Task: estimate the r2SCAN meta-GGA result for YAuOTe (P4/nmm).
Answer: field gradient Vzz (Y) 8.91 ×10²¹ V/m², field gradient's asymmetry (Y) 0.00, field gradient Vzz (O) 0.42 ×10²¹ V/m², field gradient's asymmetry (O) 0.00, quadrupole coupling size (O) 0.258 MHz and highest NQR line (O) 0.077 MHz

Task: estimate the r2SCAN+rVV10 result for La₆Ag₂ON (P2₁/c).
Answer: field gradient Vzz (N) -0.58 ×10²¹ V/m², field gradient's asymmetry (N) 0.42, quadrupole coupling size (N) 0.287 MHz and highest NQR line (N) 0.245 MHz

Task: estimate the r2SCAN meta-GGA result for Zr6In2N (Fm-3m).
Answer: field gradient Vzz (Zr) -13.6 ×10²¹ V/m², field gradient's asymmetry (Zr) 0.00, quadrupole coupling size (Zr) 57.7 MHz, highest NQR line (Zr) 17.3 MHz, field gradient Vzz (In) 0.00 ×10²¹ V/m² and field gradient Vzz (N) 0.00 ×10²¹ V/m²

Task: estimate the r2SCAN meta-GGA result for ScHfZr₄Si₄ (P4/m).
Answer: field gradient Vzz (Si) 2.09 ×10²¹ V/m² and field gradient's asymmetry (Si) 0.00

Task: estimate the r2SCAN meta-GGA result for HfCrGe (P6̄2m).
Answer: field gradient Vzz (Hf) -7.44 ×10²¹ V/m², field gradient's asymmetry (Hf) 0.01, quadrupole coupling size (Hf) 607 MHz, highest NQR line (Hf) 130 MHz, field gradient Vzz (Cr) 0.63 ×10²¹ V/m² and field gradient's asymmetry (Cr) 0.02

Task: estimate the r2SCAN+U result for Cs2LiCeCl6 (Fm-3m).
Answer: field gradient Vzz (Cs) 0.00 ×10²¹ V/m², field gradient Vzz (Li) 0.00 ×10²¹ V/m², field gradient Vzz (Ce) 0.00 ×10²¹ V/m², field gradient Vzz (Cl) 2.97 ×10²¹ V/m², field gradient's asymmetry (Cl) 0.00 and quadrupole coupling size (Cl) 5.87 MHz

Task: estimate the r2SCAN+rVV10 result for Sb₃SeI₇ (P3m1).
Answer: field gradient Vzz (Sb) -5.61 ×10²¹ V/m², field gradient's asymmetry (Sb) 0.11, quadrupole coupling size (Sb) 73.6 MHz, highest NQR line (Sb) 22.0 MHz, field gradient Vzz (Se) -5.24 ×10²¹ V/m² and field gradient's asymmetry (Se) 0.00

Task: estimate the r2SCAN meta-GGA result for Rh₂HfGa (P4/mmm).
Answer: field gradient Vzz (Rh) -3.24 ×10²¹ V/m², field gradient's asymmetry (Rh) 0.43, field gradient Vzz (Hf) -4.75 ×10²¹ V/m², field gradient's asymmetry (Hf) 0.00, quadrupole coupling size (Hf) 387 MHz and highest NQR line (Hf) 82.9 MHz

Task: estimate the r2SCAN meta-GGA result for MgMnIr₄Ga₂ (P4/mmm).
Answer: field gradient Vzz (Mg) -0.07 ×10²¹ V/m², field gradient's asymmetry (Mg) 0.23, quadrupole coupling size (Mg) 0.329 MHz, highest NQR line (Mg) 0.098 MHz, field gradient Vzz (Mn) -0.23 ×10²¹ V/m² and field gradient's asymmetry (Mn) 0.23

Q: What does r2SCAN meta-GGA give for Zn₂HfF₈ (C2/m)?
A: The field gradient Vzz (Zn) is 3.56 ×10²¹ V/m², the field gradient's asymmetry (Zn) is 0.90, the quadrupole coupling size (Zn) is 10.5 MHz, the highest NQR line (Zn) is 2.82 MHz, the field gradient Vzz (Hf) is 20.0 ×10²¹ V/m² and the field gradient's asymmetry (Hf) is 0.05.

Q: What does r2SCAN+rVV10 give for (NH₄)₂ReBr₆ (Fm3̄m)?
A: The field gradient Vzz (N) is 0.00 ×10²¹ V/m², the field gradient Vzz (H) is 3.10 ×10²¹ V/m², the field gradient's asymmetry (H) is 0.00, the quadrupole coupling size (H) is 0.214 MHz, the highest NQR line (H) is 0.161 MHz and the field gradient Vzz (Br) is 31.1 ×10²¹ V/m².

Task: estimate the r2SCAN+rVV10 result for RbKHfS3 (C2/c).
Answer: field gradient Vzz (Rb) -3.19 ×10²¹ V/m², field gradient's asymmetry (Rb) 0.26, quadrupole coupling size (Rb) 10.3 MHz, highest NQR line (Rb) 5.20 MHz, field gradient Vzz (K) 1.55 ×10²¹ V/m² and field gradient's asymmetry (K) 0.70

Task: estimate the r2SCAN+U+rVV10 result for nickel silicate hydroxide (P31m).
Answer: field gradient Vzz (Ni) -1.44 ×10²¹ V/m², field gradient's asymmetry (Ni) 0.65, quadrupole coupling size (Ni) 5.62 MHz, highest NQR line (Ni) 3.00 MHz, field gradient Vzz (Si) -1.96 ×10²¹ V/m² and field gradient's asymmetry (Si) 0.00

Task: estimate the r2SCAN meta-GGA result for Ag₈CuF₆ (P1̄).
Answer: field gradient Vzz (Cu) -20.8 ×10²¹ V/m², field gradient's asymmetry (Cu) 0.03, quadrupole coupling size (Cu) 111 MHz and highest NQR line (Cu) 55.4 MHz

Task: estimate the r2SCAN+U result for Cs₅LiFe₂F₁₂ (R3̄m).
Answer: field gradient Vzz (Li) 0.083 ×10²¹ V/m², field gradient's asymmetry (Li) 0.00, quadrupole coupling size (Li) 0.081 MHz, highest NQR line (Li) 0.040 MHz, field gradient Vzz (Fe) -0.31 ×10²¹ V/m² and field gradient's asymmetry (Fe) 0.00

Task: estimate the r2SCAN meta-GGA result for BaMgIn₂Ga₂ (P3̄m1).
Answer: field gradient Vzz (Ga) 2.57 ×10²¹ V/m², field gradient's asymmetry (Ga) 0.00, quadrupole coupling size (Ga) 10.6 MHz and highest NQR line (Ga) 5.32 MHz